Nb2InC MAX phase, (10-11) face, top layer a half layer of C, then In by r2SCAN → directionally averaged tensile surface stress 1.1 N/m
KEuPdO3 (potassium europium palladium oxide) [C2/m, monoclinic], (201) face, top layer O, then Eu by r2SCAN → directionally averaged tensile surface stress 0.2 N/m
Ti5NbC5 (titanium niobium carbide) [C2/m, monoclinic], (001) face, top layer a half layer of Ti, then TiC by r2SCAN → directionally averaged tensile surface stress 0.8 N/m
intermetallic CaAg [Cmcm, orthorhombic], (110) face, top layer Ca, then Ag by r2SCAN → directionally averaged tensile surface stress 0.6 N/m
RbYO2 (rubidium yttrium oxide) [R-3m, rhombohedral], (0001) face, top layer a half layer of Rb, then O by r2SCAN (remark: The ionisation energy lies outside the usual range, so it may be wrong) → directionally averaged tensile surface stress 0.3 N/m
La3AlC [Pm-3m], (111) surface, ending in half a plane of C over La3Al by r2SCAN → directionally averaged tensile surface stress 1.5 N/m
BaLaPd4Sn2 [P-6m2], (0001) surface, ending in half a plane of Ba over Pd by r2SCAN → directionally averaged tensile surface stress 0.3 N/m
Cu2ZnGaTe4 (copper zinc gallium telluride) [I-42m, tetragonal], (001) face, top layer a half layer of Cu, then 2 Te by r2SCAN+rVV10 → directionally averaged tensile surface stress 0.4 N/m